DFT results

reaction H2* → 2 H* on Ir(111) precovered with 1.2 (MeCp) per nm², supercell area of 1.61 nm² by RPBE//rev-vdW-DF2 (remark: a stray imaginary mode, so a lower structure may lie near; the saddle is mainly another motion than the bond's breaking; the clean surface's cell may differ in width; the clean surface's value is doubtful) → coverage-induced shift of the transition-state energy from its clean-surface value, both relative to the gas phase 0.07 eV
MoO2Cl2(a) → MoO2Cl(a) + Cl(a) on Si-terminated t-MoSi2(112) predosed to a coverage of 12.1 O atoms/nm², supercell area of 1.24 nm² by r²SCAN+rVV10//rev-vdW-DF2 (remark: the same calculation in rev-vdW-DF2 missed its lab check on clean surfaces' barriers; the layer has a lower arrangement that the search missed; the saddle has no imaginary mode on a rigid slab; the surface itself rearranges; the layer rearranges into a higher form than its reference, and a lower one may exist; may include a further rebuilding of the surface; DFT didn't follow the whole path; it binds differently on the clean surface) → coverage-induced shift of the transition-state energy from its clean-surface value, both relative to the gas phase 3.58 eV
reaction Mo((CH3)3CN)2(N(CH3)2)2* → Mo((CH3)3CN)2(N(CH3)2)* + N(CH3)2* on Mo(110) precovered with 9.1 NH per nm², supercell area of 1.75 nm² by RPBE//rev-vdW-DF2 (remark: the layer rearranges into a higher form than its reference, and a lower one may exist; it binds differently on the clean surface) → coverage-induced shift of the transition-state energy from its clean-surface value, both relative to the gas phase 4.29 eV
reaction Al(N(CH3)3)* → Al* + N(CH3)3* on Rh(111) precovered with 11.9 AlF per nm², supercell area of 1.01 nm² by r²SCAN+rVV10//rev-vdW-DF2 (remark: the same calculation in rev-vdW-DF2 missed its lab check on clean surfaces' barriers; the layer rearranges into a higher form than its reference, and a lower one may exist; the search may have missed a lower arrangement of the layer; only an estimate, as no saddle converged; the slab's lower magnetic state isn't used; it binds differently on the clean surface) → coverage-induced shift of the transition-state energy from its clean-surface value, both relative to the gas phase 2.56 eV